DFT-PBE run on NiAl (space group R-3m), (10-10) surface, 6.2 Å film finished: density of states within about 0.2 eV of the Fermi level = 0.612 states/eV per atom
HSE06@PBE run on AlInO₃ (101̄0) surface (space group P6₃/mmc, hexagonal), slab thickness = 11.4 Å finished: calculated band gap = 2.96 eV
DFT-PBEsol run on HfZrC (space group Pmn2₁, orthorhombic) finished: density of states within about 0.2 eV of the Fermi level = 0.659 states/eV per atom
DFT (LDA) run on GeLuScTiO₆ (space group R3, rhombohedral) finished: density = 6.097 g/cm³, mean distance to the nearest neighbour = 1.975 Å, lattice constant a = 5.237 Å, lattice constant c = 15.01 Å, mean distance from Sc to its 6 nearest neighbours = 2.100 Å, mean distance from Lu to its 6 nearest neighbours = 2.206 Å